An In atom (bonded to 5 O and 1 H; to 6 O without the defect; 2.23 Å from the defect) at an O vacancy with one H 2.1 Å away (charge -1; as H on metal; the missing O was bonded to 1 In and 2 Ga; the metals nearest to the vacant site are Ga at 1.6 Å, Ga at 1.6 Å, In at 2.3 Å, Ga at 3.5 Å and Ga at 3.8 Å) in amorphous 2:3:1 indium-gallium-zinc oxide was studied in r2SCAN (remark: not checked against measurements; a learned potential made the glass; metals trap two of the electrons, and in HSE06 such forms are almost never as stable as charge +1; without the cell's charged background, about 0.2 eV higher per unit of positive charge; with the core hole its sign may differ), where its initial-state chemical shift of the In 1s binding energy from its mean in the defect-free film equals 0.45 eV and its change in the atom's initial-state In 1s binding energy on introducing the defect equals 0.30 eV. An In atom (bonded to 5 O; 3.12 Å from the defect) at interstitial H (charge -1; as H on metal; nearest metals Zn at 1.7 Å, In at 1.9 Å, In at 2.7 Å, In at 3.1 Å and In at 3.2 Å) in amorphous In-Zn mixed oxide with a molar In-to-Zn ratio of 2:1 was studied in r2SCAN (remark: not checked against measurements; a learned potential made the glass; usually not the lowest form at this charge; without the cell's charged background, about 0.2 eV higher per unit of positive charge; with the core hole its sign may differ), where its initial-state chemical shift of the In 1s binding energy from its mean in the defect-free film equals -0.51 eV and its change in the atom's initial-state In 1s binding energy on introducing the defect equals -0.15 eV. An In atom (bonded to 5 O; 2.92 Å from the defect) at interstitial H (charge -1; as H on metal; nearest metals Ga at 1.6 Å, In at 2.3 Å, In at 2.9 Å, In at 3.5 Å and In at 3.6 Å) in amorphous In-Ga mixed oxide with a molar In-to-Ga ratio of 2:1 was studied in r2SCAN (remark: not checked against measurements; a learned potential made the glass; usually not the lowest form at this charge; includes a lasting rearrangement of the glass; without the cell's charged background, about 0.2 eV higher per unit of positive charge; with the core hole its sign may differ), where its initial-state chemical shift of the In 1s binding energy from its mean in the defect-free film equals -0.07 eV and its change in the atom's initial-state In 1s binding energy on introducing the defect equals -0.02 eV. Within r2SCAN, an In atom (bonded to 6 O; 3.67 Å from the defect) at an O vacancy (charge 0; the missing O was bonded to 1 In and 2 Ga; nearest metals In at 1.6 Å, Ga at 1.7 Å, Ga at 2.2 Å, Zn at 3.4 Å and Zn at 3.5 Å) in amorphous 2:1:1 indium-gallium-zinc oxide (remark: not checked against measurements; a learned potential made the glass; with the core hole its sign may differ) is found to have an initial-state chemical shift of the In 1s binding energy from its mean in the defect-free film of -0.34 eV and a change in the atom's initial-state In 1s binding energy on introducing the defect of -0.06 eV. An In atom (bonded to 6 O; to 5 O without the defect; 2.69 Å from the defect) at interstitial H (charge -1; as a hydroxyl; nearest metals Zn at 2.5 Å, In at 2.5 Å, In at 2.7 Å, In at 2.8 Å and In at 3.0 Å) in amorphous 4:1:1 indium-gallium-zinc oxide was studied in r2SCAN (remark: not checked against measurements; a learned potential made the glass; metals trap two of the electrons, and in HSE06 such forms are almost never as stable as charge +1; includes a lasting rearrangement of the glass; without the cell's charged background, about 0.2 eV higher per unit of positive charge; with the core hole its sign may differ), where its initial-state chemical shift of the In 1s binding energy from its mean in the defect-free film equals -0.17 eV and its change in the atom's initial-state In 1s binding energy on introducing the defect equals -0.22 eV. Within r2SCAN, an In atom (with a share of the trapped electrons; neighbours O at 2.16, 2.17, 2.28 and 2.33 Å; nearest metal In at 2.86 Å; 1.6 Å from the defect) at an O vacancy with one H 2.8 Å away (charge -1; as H on metal; the missing O was bonded to 3 In; the metals nearest to the vacant site are In at 1.6 Å, In at 1.8 Å, In at 2.3 Å, In at 3.2 Å and Ga at 3.6 Å) in amorphous 3:1:1 indium-gallium-zinc oxide (remark: not checked against measurements; a learned potential made the glass; it may ionize in a larger cell; metals trap two of the electrons, and in HSE06 such forms are almost never as stable as charge +1; without the cell's charged background, about 0.2 eV higher per unit of positive charge; with the core hole its sign may differ) is found to have an initial-state chemical shift of the In 1s binding energy from its mean in the defect-free film of 0.36 eV and a change in the atom's initial-state In 1s binding energy on introducing the defect of 0.77 eV. An In atom (bonded to 6 O; 3.64 Å from the defect) at an O vacancy holding one H (charge -1; as H on metal; the missing O was bonded to 3 In; nearest metals In at 1.7 Å, In at 1.9 Å, In at 2.3 Å, Zn at 3.0 Å and In at 3.8 Å) in amorphous In-Zn mixed oxide with a molar In-to-Zn ratio of 5:1 was studied in r2SCAN (remark: not checked against measurements; a learned potential made the glass; it may ionize in a larger cell; metals trap two of the electrons, and in HSE06 such forms are almost never as stable as charge +1; without the cell's charged background, about 0.2 eV higher per unit of positive charge; with the core hole its sign may differ), where its initial-state chemical shift of the In 1s binding energy from its mean in the defect-free film equals -0.25 eV and its change in the atom's initial-state In 1s binding energy on introducing the defect equals -0.03 eV. An In atom (with a share of the trapped electrons; neighbours O at 2.12 and 2.22 Å; nearest metal Ga at 3.09 Å; 2.48 Å from the defect) at an O vacancy holding one H (charge -1; as H on metal; the missing O was bonded to 2 In and 1 Ga; nearest metals Ga at 1.9 Å, In at 2.3 Å, In at 2.5 Å, In at 3.6 Å and Ga at 3.7 Å) in amorphous In-Ga mixed oxide with a molar In-to-Ga ratio of 1:1 was studied in r2SCAN (remark: not checked against measurements; a learned potential made the glass; it may ionize in a larger cell; metals trap two of the electrons, and in HSE06 such forms are almost never as stable as charge +1; without the cell's charged background, about 0.2 eV higher per unit of positive charge; with the core hole its sign may differ), where its initial-state chemical shift of the In 1s binding energy from its mean in the defect-free film equals -0.15 eV and its change in the atom's initial-state In 1s binding energy on introducing the defect equals -0.43 eV.